We ran PBE on KCo2Se2 (space group I4/mmm) and found that its calculated E_g is 0.00 eV.

We ran HSE06 on B-niobium pentoxide (space group C2/c) and found that its calculated lowest direct bandgap is 4.22 eV. When Nb2O5 (orthorhombic, Pbam) is measured, the band gap is 3.5 eV.

When Tl3SbTeSe2 (space group P21) is calculated with HSE06, the calculated lowest direct bandgap is 1.43 eV and the calculated electronic band gap E_g with SOC included is 1.00 eV.

When CuBS2 (space group C222) is calculated with PBEsol, the enthalpy of formation is -0.39 eV atom⁻¹.